First-principles data

crystal, space group, method, result
Mn₃Al₉Si, "P6₃/mmc, no. 194", DFT (r2SCAN), stiffness coefficient c11 236 GPa; stiffness coefficient c12 79.5 GPa; stiffness coefficient c13 51.4 GPa; stiffness coefficient c33 218 GPa; stiffness coefficient c44 78.4 GPa
Rb₄BaPu₃O₁₂, "Im-3m, no. 229", DFT (r2SCAN), energy above the hull (EAH) 25 meV per atom; cohesive energy per atom 5.05 eV atom⁻¹; crystallographic density Dx 6.83 g/cm3; spin-orbit-corrected formation energy per atom -2.670 eV atom⁻¹
Zr₄CS, "C2/m, no. 12", DFT (r2SCAN), "unscreened Drude plasma energy 2.69 eV; minimum principal-axis bare plasma energy ħω_p,min 2.48 eV; lowest plasmon energy 18.01 eV; solar absorptance αs (opaque) 48 %; T_lum (film thickness 10 nm) 28 %; width of the hyperbolic frequency range 0.00 eV"
Ba₂NiSbN, "P4/mmm, no. 123", r2SCAN+rVV10, ΔHf -0.8 eV atom⁻¹
YScAl, "Cmcm, no. 63", DFT (r2SCAN), DOS at the Fermi level 0.81 per eV per atom
La₆Mg₅Sn, "Cmmm, no. 65", DFT (r2SCAN), volume per atom 31 Å³/atom
CaMg₂Ga₂, "I4/mmm, no. 139", DFT (r2SCAN), wavelength at the reflectance minimum 440 nm; reflectance at the dip 42 %
Hf3Ti4Bi2, C2/m, DFT (r2SCAN), electron occupation of the 6p subshell per bismuth atom 3.6; band center ε_6p − EF of occupied Bi states -3.88 eV